DFT results

compound	space group	theory	volume [Å³ per atom]
HfGeCl8	P-1, #2	HSEsol	34.4
CsO3	P21/c, #14	r2SCAN	20.4
Ni4Si7B2	P-42m, #111	PBE	12.7
CuPt-ordered In2SbAs	R3m	PBE	33.0